First-principles data

| compound | space group | case | functional | remark | result |
|---|---|---|---|---|---|
| InGaNAs | P3m1, No. 156 | +3.6% uniaxial strain along [1-100], other dimensions held | DFT (PBEsol) | - | average nearest-neighbor distance ⟨d$_{NN}$⟩ 2.248 Å; shortest bond length from As to its first coordination sphere 2.541 Å; longest As–neighbour distance in the first coordination sphere 2.565 Å |
| ordered Ge$_{0.75}$Si$_{0.25}$ | R3m, No. 160 | +3.6% shear strain between [0001] and [11-20] | DFT (PBEsol) | - | average nearest-neighbor distance ⟨d$_{NN}$⟩ 2.414 Å; shortest bond length from Ge to its first coordination sphere 2.405 Å; longest Ge–neighbour distance in the first coordination sphere 2.463 Å |
| Mg3Pd3As4 | R3m | on the lattice of Mg3Ni3As4 | DFT (PBEsol) | - | average nearest-neighbor distance ⟨d$_{NN}$⟩ 2.559 Å; avg. NN distance at the Pd site (4 neighbors) 2.595 Å |
| WMoN | Imma | +3% shear strain between [100] and [001] | DFT (PBEsol) | - | average nearest-neighbor distance ⟨d$_{NN}$⟩ 2.103 Å; shortest bond length from W to its first coordination sphere 2.099 Å; longest W–neighbour distance in the first coordination sphere 2.112 Å |
| NbW$_{3}$ | P4/mmm, No. 123 | +1.5% shear strain between [100] and [001] | DFT (PBEsol) | - | average nearest-neighbor distance ⟨d$_{NN}$⟩ 2.731 Å; shortest bond length from W to its first coordination sphere 2.731 Å; longest W–neighbour distance in the first coordination sphere 2.770 Å |
| WMoO4 | - | sheet | DFT (PBEsol) | - | average nearest-neighbor distance ⟨d$_{NN}$⟩ 2.025 Å; separation of the outermost nuclei along the surface normal 2.451 Å; a 2.808 Å; b lattice parameter 4.863 Å; avg. NN distance at the O site (3 neighbors) 2.032 Å |
| Mg4ZnS2Te3 | Cm | on the lattice of Cd4ZnS2Te3 | DFT (PBE) | - | average nearest-neighbor distance ⟨d$_{NN}$⟩ 2.641 Å; avg. NN distance at the Mg site (4 neighbors) 2.713 Å |
| WPH | P$\bar{6}$m2, No. 187 | on the lattice of WPF | rev-vdW-DF2 | - | average nearest-neighbor distance ⟨d$_{NN}$⟩ 2.261 Å; avg. NN distance at the H site (3 neighbors) 1.989 Å |
| TiWO5 | I4mm | at 3 GPa | DFT-LDA | doubtful | average nearest-neighbor distance ⟨d$_{NN}$⟩ 1.830 Å |
| Ta$_{2}$O$_{5}$ (tantalum(V) oxide) | Cmmm, No. 65 | +2% biaxial strain in the (100) plane, other dimensions held | DFT (PBEsol) | - | average nearest-neighbor distance ⟨d$_{NN}$⟩ 1.959 Å; shortest bond length from Ta to its first coordination sphere 1.924 Å; longest Ta–neighbour distance in the first coordination sphere 2.239 Å |
| As2ScSbSe2Te4 | - | sheet | DFT (PBE) | - | average nearest-neighbor distance ⟨d$_{NN}$⟩ 2.736 Å; separation of the outermost nuclei along the surface normal 7.191 Å; a 4.023 Å; b lattice parameter 7.313 Å; average first-shell bond length around the As site 2.801 Å |
| In4Se3S | - | sheet, +4% biaxial strain in its plane | DFT (PBE) | - | average nearest-neighbor distance ⟨d$_{NN}$⟩ 2.674 Å; separation of the outermost nuclei along the surface normal 5.257 Å; shortest bond length from Se to its first coordination sphere 2.710 Å; longest Se–neighbour distance in the first coordination sphere 2.735 Å |